At the B2GP-PLYP-D3(BJ)//ωB97X-D3(BJ) level, the gas-phase dissociative ionization e⁻ + IrOI → IrO + I⁺ + 2 e⁻ (remark: not checked against measurements; includes a large, rough spin-orbit shift; a ground state's spin is unsure) shows a thermochemical onset at 0 K of 13.16 eV. According to CCSD(T)//ωB97X-D3(BJ), the gas-phase ion-pair formation e⁻ + PH2(NEt2) → PH2⁻ + NEt2⁺ (rearranged) + e⁻ (remark: not checked against measurements) has a thermochemical onset at 0 K of 6.66 eV. At the CCSD(T)//ωB97X-D3(BJ) level, the gas-phase dissociative ionization e⁻ + Hdmpd → (CH3)2CCHCCH2 + CH3⁺ + 2 e⁻ (parent molecule: 2,4-dimethyl-1,3-pentadiene) shows a thermochemical onset at 0 K of 13.54 eV. According to r²SCAN-D4//ωB97X-D3(BJ), the gas-phase ion-pair formation e⁻ + SnH2(NMe2)2 → SnH2(NMe2)⁺ + NMe2⁻ + e⁻ (remark: not checked against measurements) has a thermochemical onset at 0 K of 8.45 eV. According to ωB97M-V//ωB97X-D3(BJ), the gas-phase dissociative ionization e⁻ + MgCl(OMe) → MgCl + OCH3⁺ (rearranged) + 2 e⁻ (remark: not checked against measurements) has a thermochemical onset at 0 K of 11.21 eV. According to ωB97M-V//ωB97X-D3(BJ), C₂H₃⁻ formation by dissociative electron capture in gaseous BH₂(vinyl) with loss of neutral BH₂ (remark: not checked against measurements) has a thermochemical onset at 0 K of 4.37 eV. According to PBE0-D3(BJ)//ωB97X-D3(BJ), the gas-phase dissociative ionization e⁻ + Zr(SiMe3)Cl3 → ZrCl3⁺ + SiMe3 + 2 e⁻ (remark: not checked against measurements) has a thermochemical onset at 0 K of 10.18 eV. At the ωB97M-V//ωB97X-D3(BJ) level, the electron-induced heterolytic dissociation IrI(CO)₃ → IrI(CO)₂⁻ + CO⁺ in the gas phase (remark: not checked against measurements) shows a thermochemical onset at 0 K of 13.59 eV. According to PBE0-D3(BJ)//ωB97X-D3(BJ), the gas-phase dissociative electron attachment e⁻ + LaCl3(SMe2) → LaCl2(SMe2)⁻ + Cl (remark: not checked against measurements; a ground state's spin is unsure) has a thermochemical onset at 0 K of 4.58 eV. At the r²SCAN-D4//ωB97X-D3(BJ) level, the gas-phase dissociative ionization e⁻ + RhCp(OH2) → Rh(OH2) + Cp⁺ + 2 e⁻ (remark: not checked against measurements; a ground state's spin is unsure) shows a thermochemical onset at 0 K of 11.75 eV. According to PBE0-D3(BJ)//ωB97X-D3(BJ), the gas-phase dissociative ionization e⁻ + SiH2Et2 → SiH2Et + C2H5⁺ + 2 e⁻ (remark: not checked against measurements) has a thermochemical onset at 0 K of 11.63 eV. According to ωB97M-V//ωB97X-D3(BJ), the gas-phase ion-pair formation e⁻ + WO2Et2 → WO2Et⁻ (rearranged) + C2H5⁺ + e⁻ (remark: not checked against measurements) has a thermochemical onset at 0 K of 8.10 eV.